Q: What does PBEsol on HSE06 geometries give for the Si-Si pair (SiY–SiY) in C-type yttrium(III) oxide (charge +1, spin 1/2, on the Y site with 6 O at a mean 2.28 Å and the Y site with 6 O at a mean 2.28 Å, about C1 symmetry, nucleus: Y with 6 O at 2.17 to 2.56 Å, with the most spin) (remark: hardly checked against measurements for such a metal; this charge is never the stable one; the orbital term is left out, and may be large; the isotropic part lacks core polarization)?
A: The ⁸⁹Y isotropic hyperfine coupling constant is -107 MHz and the ⁸⁹Y dipolar hyperfine coupling constant T (A∥ = A_iso + 2T) is -2.70 MHz.

Q: What does r²SCAN on HSE06 geometries give for the N-Y pair (NO–YZr) in monoclinic zirconium oxide [P2_1/c] (charge +3, spin 1/2, on the O site with 3 Zr at a mean 2.09 Å, about C1 symmetry, nucleus: Y with 6 O at 2.16 to 2.35 Å, part of the defect, 3.63 Å from the atom with the most spin) (remark: the isotropic part lacks core polarization)?
A: The ⁸⁹Y isotropic hyperfine coupling constant is -0.32 MHz and the ⁸⁹Y dipolar hyperfine coupling constant T (A∥ = A_iso + 2T) is -0.13 MHz.

Task: estimate the PBEsol on HSE06 geometries result for the Y-Zr pair (YAl–ZrAl) in aluminium nitride (charge -1, spin 1, about Cs symmetry, nucleus: Y with 5 N at 2.18 to 2.87 Å, part of the defect, 2.89 Å from the atom with the most spin) (remark: hardly checked against measurements for such a metal; sensitive to the k-mesh; the orbital term is left out, and may be large; the isotropic part lacks core polarization).
Answer: ⁸⁹Y isotropic hyperfine coupling constant -7.67 MHz and ⁸⁹Y dipolar hyperfine coupling constant T (A∥ = A_iso + 2T) 2.48 MHz

Task: estimate the DD-PBE0 on HSE06 geometries result for Si on Al's site next to Y on Al's site in α-Al2O3 [R-3c] (charge 0, spin 1/2, about C3 symmetry, nucleus: Y with 6 O at 2.14 to 2.17 Å, part of the defect, 2.78 Å from the atom with the most spin) (remark: this charge is never the stable one; the isotropic part lacks core polarization).
Answer: ⁸⁹Y isotropic hyperfine coupling constant -2.73 MHz and ⁸⁹Y dipolar hyperfine coupling constant T (A∥ = A_iso + 2T) -1.36 MHz